{"formula": "GeSi2C2Sn", "sg": "Cm", "xc": "PET-OMAD-S (machine-learned potential)", "ΔHf [eV per atom]": 0.3}
{"formula": "thortveitite-type Y2Si2O7(110) surface", "case": "10.7-Å-thick slab", "xc": "GGA-PBEsol", "calculated lowest direct bandgap [eV]": 4.268}